Q: What does r²SCAN give for LuN [Fm-3m, #225]?
A: The strongest Raman line efficiency is 0 ×10⁻⁹ per cm per sr, the total Raman efficiency is 0 ×10⁻⁹ per cm per sr and the mean electronic permittivity is 10.80.

Task: estimate the r²SCAN result for Ag7In [Fm-3m].
Answer: strongest Raman line efficiency 0 ×10⁻⁹ per cm per sr and total Raman efficiency 0 ×10⁻⁹ per cm per sr

Task: estimate the r²SCAN result for NaCl-type LuS.
Answer: strongest Raman line efficiency 0 ×10⁻⁹ per cm per sr and total Raman efficiency 0 ×10⁻⁹ per cm per sr

Task: estimate the r²SCAN result for Pt7Cu [Fm-3m, #225].
Answer: strongest Raman line efficiency 0 ×10⁻⁹ per cm per sr and total Raman efficiency 0 ×10⁻⁹ per cm per sr

Task: estimate the r²SCAN result for CdSe [Fm-3m, #225].
Answer: strongest Raman line efficiency 0 ×10⁻⁹ per cm per sr and total Raman efficiency 0 ×10⁻⁹ per cm per sr